Ir$_{5}$Ta$_{4}$Zr [P4/mmm, No. 123]; r2SCAN meta-GGA; zirconium 4d density of states at the Fermi energy per eV per zirconium atom 1.00; tantalum 5d density of states at the Fermi energy per eV per tantalum atom 0.95; iridium 5d density of states at the Fermi energy per eV per iridium atom 0.40
TlTa(PO4)2 [C2/m]; r2SCAN meta-GGA; volume per atom 15.8 Å³ per atom
C$_{11}$H$_{16}$NO$_{5}$P [P2$_{1}$, No. 4]; r²SCAN+rVV10; electron effective mass m$_{n}$* (density of states) 6.5 mₑ; conduction-band effective DOS at 300 K 4.2e+20 cm⁻³; energy separation between the two lowest conduction bands 0.20 eV; effective mass (holes) 4.3 mₑ; hole DOS mass m$_{dh}$ 7.1 mₑ; effective density of states at the valence band edge at 300 K 4.7e+20 cm⁻³
CoPt [P4/nmm, No. 129]; r2SCAN meta-GGA; ρλ product along the least favorable axis 14.0 ×10⁻¹⁶ Ω m²; current spin polarisation P 28 %